Computed values

| Crystal | Symmetry | Method | Volume [Å³/atom] |
|---|---|---|---|
| BaBiAs2 | C2/m | r2SCAN+rVV10 | 30.5 |
| rhombohedral Ba$_{3}$Y$_{4}$O$_{9}$ | R-3, #148 | r2SCAN+rVV10 | 16.9 |
| orthorhombic TiTa$_{3}$Si$_{2}$ | Fmm2, #42 | DFT (r2SCAN) | 15.8 |
| triclinic CaY$_{7}$Cr$_{8}$Te$_{8}$O$_{48}$ | P-1, #2 | r2SCAN+U | 12.3 |
| tetragonal ZrTiIr | I4mm, #107 | DFT (r2SCAN) | 17.3 |
| tetragonal GaPb$_{4}$ | I4/m, #87 | DFT (r2SCAN) | 29.0 |
| hexagonal Pt$_{3}$In$_{2}$Bi | P6/mmm, #191 | r2SCAN+rVV10 | 21.1 |
| Ag26MgF27 | Fm-3m | DFT (r2SCAN) | 14.7 |
| hexagonal DyPdPb | P-62m, #189 | DFT (r2SCAN) | 22.4 |
| triclinic SiTe$_{8}$Se$_{7}$O$_{32}$ | P1, #1 | r2SCANh | 15.8 |
| monoclinic Cu$_{2}$HgGeTe$_{3}$Se | Cm, #8 | r2SCAN+rVV10 | 26.8 |
| tetragonal ZnIn$_{2}$GeN$_{4}$ | I-42m, #121 | DFT (r2SCAN) | 13.4 |